1. RbBa2PuBr8 [Pmmm]: r2SCAN+rVV10 formation energy -2.21 eV/atom
2. CsK2Au3 [P4/mmm, No. 123]: r2SCAN meta-GGA formation energy -0.32 eV/atom
3. full-Heusler YPd2Sb: r2SCAN meta-GGA formation energy -0.89 eV/atom
4. GaSn [Pm-3m]: r2SCAN meta-GGA formation energy 0.23 eV/atom
5. C30H28N4 [P-1, No. 2]: r2SCAN+rVV10 formation energy 0.00 eV/atom
6. TlGaZrBr6 [P-31c, No. 163]: r2SCAN+rVV10 formation energy -1.20 eV/atom
7. LiZrCl4 [P2/m, No. 10]: r2SCAN+rVV10 formation energy -2.09 eV/atom
8. Co3PaO6 [P-1, No. 2]: r2SCAN+U formation energy -1.96 eV/atom
9. MgSi [P-1, No. 2]: r2SCAN meta-GGA formation energy 0.00 eV/atom
10. K4MgCl6 [R-3c, No. 167]: r2SCAN+rVV10 formation energy -2.30 eV/atom
11. URhGa5 [P4/mmm]: r2SCAN meta-GGA formation energy -0.55 eV/atom
12. BaAu2BiP [P2_1/m, No. 11]: r2SCAN+rVV10 formation energy -0.60 eV/atom
13. NiMoO4 [P21/c]: r2SCAN+U formation energy -1.71 eV/atom; vs expt.: NiMoO4 (C2/m): formation enthalpy -251.3 kcal/mol (298 K)
14. RbCe2S6 [Immm, No. 71]: r2SCAN+rVV10 formation energy -1.73 eV/atom
15. KHg2RhCl8 [P-1, No. 2]: r2SCAN+rVV10 formation energy -1.10 eV/atom
16. NaLiSnSe2 [C2/m, No. 12]: r2SCAN+rVV10 formation energy -0.94 eV/atom